reaction Al(CH3)(Cp)* → Al(Cp)* + CH3* on Al-terminated γ-TiAl(110) by harmonic transition-state theory on rev-vdW-DF2 (remark: this method missed its lab check on barriers) => log10 of the forward rate constant in s⁻¹ (200 °C) 12.0, log10 of the forward rate constant in s⁻¹ (300 °C) 12.1, log10 of the forward rate constant in s⁻¹ (400 °C) 12.2, log10 of the backward rate constant in s⁻¹ (300 °C, per site at unit coverages) 11.2
the reaction HfCl4* → HfCl3* + Cl* on Hf/N-terminated HfN(100) by harmonic transition-state theory on rev-vdW-DF2 (remark: this method missed its lab check on barriers; the program warned about an electronic state) => log10 of the forward rate constant in s⁻¹ (200 °C) 0.2, log10 of the forward rate constant in s⁻¹ (300 °C) 2.4, log10 of the forward rate constant in s⁻¹ (400 °C) 4.0, log10 of the backward rate constant in s⁻¹ (300 °C, per site at unit coverages) 8.7, log10 of the reaction probability per collision from the gas (300 °C) 0.0
the reaction SiFN(CH3)2* → N(CH3)2* + SiF* on Si-terminated NiSi2(111) by harmonic transition-state theory on RPBE//rev-vdW-DF2 => log10 of the forward rate constant in s⁻¹ (200 °C) 10.3, log10 of the forward rate constant in s⁻¹ (300 °C) 10.9, log10 of the forward rate constant in s⁻¹ (400 °C) 11.4, log10 of the backward rate constant in s⁻¹ (300 °C, per site at unit coverages) 10.5
the reaction SiH2I* → SiH2* + I* on Ni/Si-terminated NiSi(111) by harmonic transition-state theory on r2SCAN+rVV10//rev-vdW-DF2 (remark: the same calculation in rev-vdW-DF2 missed its lab check on barriers) => log10 of the forward rate constant in s⁻¹ (200 °C) 11.1, log10 of the forward rate constant in s⁻¹ (300 °C) 11.4, log10 of the forward rate constant in s⁻¹ (400 °C) 11.6, log10 of the backward rate constant in s⁻¹ (300 °C, per site at unit coverages) 5.8
TiHBr3* + H* → TiBr3* + H2* on Al-terminated Al3Ti(110) by harmonic transition-state theory on RPBE//rev-vdW-DF2 (remark: the saddle is only one stage's, and another may be higher; DFT didn't follow the whole path) => log10 of the forward rate constant in s⁻¹ (200 °C, per site at unit coverages) 5.2, log10 of the forward rate constant in s⁻¹ (300 °C, per site at unit coverages) 6.7, log10 of the forward rate constant in s⁻¹ (400 °C, per site at unit coverages) 7.7
CH3C(O)O* dissociation to CH2C(O)O* + H* at the (211) surface of iridium by harmonic transition-state theory on RPBE//rev-vdW-DF2 => log10 of the forward rate constant in s⁻¹ (200 °C) -5.9, log10 of the forward rate constant in s⁻¹ (300 °C) -2.9, log10 of the forward rate constant in s⁻¹ (400 °C) -0.7, log10 of the backward rate constant in s⁻¹ (300 °C, per site at unit coverages) 5.1
surface reaction RuH2(PF3)4(ads) → RuH2(PF3)3(ads) + PF3(ads) on CO-covered Ru(0001) (5.7 CO per nm²), 1.59 nm² cell by harmonic transition-state theory on rev-vdW-DF2 (remark: this method missed its lab check on clean surfaces' barriers; it may split as it lands; further bonds break past the saddle) => log10 of the forward rate constant in s⁻¹ (200 °C) 12.1, log10 of the forward rate constant in s⁻¹ (300 °C) 12.2, log10 of the forward rate constant in s⁻¹ (400 °C) 12.2
the reaction Ti(CH3)Cl3* + H* → TiCl3* + CH4* on Si-terminated C49-TiSi2(021) (axes a < c < b) by harmonic transition-state theory on RPBE//rev-vdW-DF2 (remark: a lower minimum lies just before the saddle; DFT didn't follow the whole path) => log10 of the forward rate constant in s⁻¹ (200 °C, per site at unit coverages) 1.4, log10 of the forward rate constant in s⁻¹ (300 °C, per site at unit coverages) 3.1, log10 of the forward rate constant in s⁻¹ (400 °C, per site at unit coverages) 4.3
the reaction iPr-amd* → CH3CH(CH3)NC(CH3)NC(CH3)CH3* + H* on Co/Si-terminated CoSi(100), iPr-amd: N,N'-diisopropylacetamidinate by harmonic transition-state theory on rev-vdW-DF2 (remark: this method missed its lab check on barriers) => log10 of the forward rate constant in s⁻¹ (200 °C) 4.3, log10 of the forward rate constant in s⁻¹ (300 °C) 5.7, log10 of the forward rate constant in s⁻¹ (400 °C) 6.7, log10 of the backward rate constant in s⁻¹ (300 °C, per site at unit coverages) 7.7
the reaction SiCH3* + H* → CH4* + Si* on Si-terminated CoSi2(111) by harmonic transition-state theory on optB88-vdW//rev-vdW-DF2 (remark: the same calculation in rev-vdW-DF2 missed its lab check on barriers) => log10 of the forward rate constant in s⁻¹ (200 °C, per site at unit coverages) -12.0, log10 of the forward rate constant in s⁻¹ (300 °C, per site at unit coverages) -7.6, log10 of the forward rate constant in s⁻¹ (400 °C, per site at unit coverages) -4.5, log10 of the backward rate constant in s⁻¹ (300 °C, per site at unit coverages) -6.8
Al(CH3)2(a) → Al(CH3)(a) + CH3(a) on the molybdenum (110) surface by harmonic transition-state theory on RPBE//rev-vdW-DF2 (remark: no saddle, as the path falls straight to the products) => log10 of the forward rate constant in s⁻¹ (200 °C) 11.5, log10 of the forward rate constant in s⁻¹ (300 °C) 11.6, log10 of the forward rate constant in s⁻¹ (400 °C) 11.6, log10 of the backward rate constant in s⁻¹ (300 °C, per site at unit coverages) 6.4
Mo(NH2)I* dissociation to Mo(NH2)* and I* on the Mo/N termination of β-Mo2N(001) by harmonic transition-state theory on r2SCAN+rVV10//rev-vdW-DF2 (remark: the same calculation in rev-vdW-DF2 missed its lab check on barriers; the program warned about an electronic state) => log10 of the forward rate constant in s⁻¹ (200 °C) 9.2, log10 of the forward rate constant in s⁻¹ (300 °C) 9.8, log10 of the forward rate constant in s⁻¹ (400 °C) 10.2
dissociation of adsorbed CH3C(CH2)NH2 into CH2C(CH2)NH2* and H* on Al-terminated θ-CuAl2(001) by harmonic transition-state theory on rev-vdW-DF2 (remark: this method missed its lab check on barriers) => log10 of the forward rate constant in s⁻¹ (200 °C) -1.0, log10 of the forward rate constant in s⁻¹ (300 °C) 1.5, log10 of the forward rate constant in s⁻¹ (400 °C) 3.4, log10 of the backward rate constant in s⁻¹ (300 °C, per site at unit coverages) 5.0, log10 of the reaction probability per collision from the gas (300 °C) -1.8
*SiCl2N(CH3)2 → *SiClN(CH3)2 + *Cl on TaSi2(10-12) (Si-terminated) by harmonic transition-state theory on rev-vdW-DF2 (remark: this method missed its lab check on barriers; the barrier may be far too high, as the path may not begin at the reactant's lowest pose) => log10 of the forward rate constant in s⁻¹ (200 °C) 6.1, log10 of the forward rate constant in s⁻¹ (300 °C) 7.3, log10 of the forward rate constant in s⁻¹ (400 °C) 8.2, log10 of the backward rate constant in s⁻¹ (300 °C, per site at unit coverages) 5.3
elementary step SiH2OC(CH3)(CHC(CH3)(O))(ads) → acac(ads) + SiH2(ads) on the Co(0001) surface, acac: acetylacetonate by harmonic transition-state theory on optB88-vdW//rev-vdW-DF2 (remark: the same calculation in rev-vdW-DF2 missed its lab check on barriers; the saddle has no imaginary mode on a rigid slab; the barrier may be far too high, as the path may not begin at the reactant's lowest pose) => log10 of the forward rate constant in s⁻¹ (200 °C) 4.7, log10 of the forward rate constant in s⁻¹ (300 °C) 6.1, log10 of the forward rate constant in s⁻¹ (400 °C) 7.1, log10 of the backward rate constant in s⁻¹ (300 °C, per site at unit coverages) 8.3
CH3NH(a) → CH3(a) + NH(a) on the tungsten (110) surface by harmonic transition-state theory on r2SCAN+rVV10//rev-vdW-DF2 (remark: the same calculation in rev-vdW-DF2 missed its lab check on barriers) => log10 of the forward rate constant in s⁻¹ (200 °C) 1.0, log10 of the forward rate constant in s⁻¹ (300 °C) 3.2, log10 of the forward rate constant in s⁻¹ (400 °C) 4.7, log10 of the backward rate constant in s⁻¹ (300 °C, per site at unit coverages) -12.6
the reaction CH3NC(CH3)NC* + O* → CH2NC(CH3)NC* + OH* on Rh(111) by harmonic transition-state theory on rev-vdW-DF2 (remark: this method missed its lab check on barriers) => log10 of the forward rate constant in s⁻¹ (200 °C, per site at unit coverages) 0.1, log10 of the forward rate constant in s⁻¹ (300 °C, per site at unit coverages) 2.3, log10 of the forward rate constant in s⁻¹ (400 °C, per site at unit coverages) 3.8, log10 of the backward rate constant in s⁻¹ (300 °C, per site at unit coverages) 3.0
reaction C2* → 2 C* on Sc/Si-terminated ScSi(010) (axes c < a < b) by harmonic transition-state theory on optB88-vdW//rev-vdW-DF2 (remark: the same calculation in rev-vdW-DF2 missed its lab check on barriers) => log10 of the forward rate constant in s⁻¹ (200 °C) -13.4, log10 of the forward rate constant in s⁻¹ (300 °C) -8.8, log10 of the forward rate constant in s⁻¹ (400 °C) -5.6, log10 of the backward rate constant in s⁻¹ (300 °C, per site at unit coverages) 3.0
the reaction Pt(acac)2* + H* → Pt(acac)* + Hacac* on Si-terminated PtSi(011) (axes b < a < c), Hacac: acetylacetone (enol), acac: acetylacetonate by harmonic transition-state theory on optB88-vdW//rev-vdW-DF2 (remark: the same calculation in rev-vdW-DF2 missed its lab check on barriers; a much lower path may exist; DFT didn't follow the whole path) => log10 of the forward rate constant in s⁻¹ (200 °C, per site at unit coverages) -2.1, log10 of the forward rate constant in s⁻¹ (300 °C, per site at unit coverages) 0.3, log10 of the forward rate constant in s⁻¹ (400 °C, per site at unit coverages) 1.9, log10 of the backward rate constant in s⁻¹ (300 °C, per site at unit coverages) -19.1
reaction Sc(cyclo[CCHCHCHCH])(Me-amd)(Cp)* → Sc(Me-amd)(Cp)* + cyclo[CCHCHCHCH]* on Al/Sc-terminated Al3Sc(111), Me-amd: N,N'-dimethylacetamidinate by harmonic transition-state theory on rev-vdW-DF2 (remark: this method missed its lab check on barriers) => log10 of the forward rate constant in s⁻¹ (200 °C) 6.8, log10 of the forward rate constant in s⁻¹ (300 °C) 7.8, log10 of the forward rate constant in s⁻¹ (400 °C) 8.4, log10 of the backward rate constant in s⁻¹ (300 °C, per site at unit coverages) 7.8
N loss from TaNF4* to give TaF4* and N* on N-terminated ε-TaN(10-11) by harmonic transition-state theory on rev-vdW-DF2 (remark: this method missed its lab check on barriers; the saddle has no imaginary mode on a rigid slab; the barrier may be too low, as DFT didn't follow the whole path) => log10 of the forward rate constant in s⁻¹ (200 °C) -1.5, log10 of the forward rate constant in s⁻¹ (300 °C) 1.0, log10 of the forward rate constant in s⁻¹ (400 °C) 2.8, log10 of the backward rate constant in s⁻¹ (300 °C, per site at unit coverages) 4.9
dissociation of adsorbed Al(N(CH3)2)(Cp) into adsorbed Al(Cp) and N(CH3)2 fragments on the Al/Co-terminated CoAl(110) surface by harmonic transition-state theory on optB88-vdW//rev-vdW-DF2 (remark: the same calculation in rev-vdW-DF2 missed its lab check on barriers) => log10 of the forward rate constant in s⁻¹ (200 °C) 2.8, log10 of the forward rate constant in s⁻¹ (300 °C) 4.7, log10 of the forward rate constant in s⁻¹ (400 °C) 6.0, log10 of the backward rate constant in s⁻¹ (300 °C, per site at unit coverages) 6.4
SiF3I* → SiF2I* + F* on the Si-terminated (10-11) surface of hexagonal MoSi2 by harmonic transition-state theory on optB88-vdW//rev-vdW-DF2 (remark: the same calculation in rev-vdW-DF2 missed its lab check on barriers; a lower path, on which other bonds change too, may exist; further bonds break past the saddle) => log10 of the forward rate constant in s⁻¹ (200 °C) 0.5, log10 of the forward rate constant in s⁻¹ (300 °C) 2.5, log10 of the forward rate constant in s⁻¹ (400 °C) 4.0, log10 of the backward rate constant in s⁻¹ (300 °C, per site at unit coverages) -2.4, log10 of the reaction probability per collision from the gas (300 °C) -10.2
the reaction AlH2(N(CH3)2)* → AlH(N(CH3)2)* + H* on Al-terminated Al3Ta(110) by harmonic transition-state theory on r2SCAN+rVV10//rev-vdW-DF2 (remark: the same calculation in rev-vdW-DF2 missed its lab check on barriers) => log10 of the forward rate constant in s⁻¹ (200 °C) 6.2, log10 of the forward rate constant in s⁻¹ (300 °C) 7.6, log10 of the forward rate constant in s⁻¹ (400 °C) 8.6, log10 of the reaction probability per collision from the gas (300 °C) 0.0